Calculated properties

HISS gives C at the O position (CO) in baddeleyite-type hafnium oxide (O site type: 4 × Hf at mean 2.20 Å, spin polarization 1 μB at q = +1 and 0 μB at q = 0, metastable minimum used for q = +1) (remark: one charge is never the lowest (negative U); the host also self-traps holes; such values missed their lab check) a vertical emission energy for radiative hole capture at charge state 0 of 2.18 eV and an optical ionization energy (vertical) for hole detrapping from charge +1 of 4.74 eV.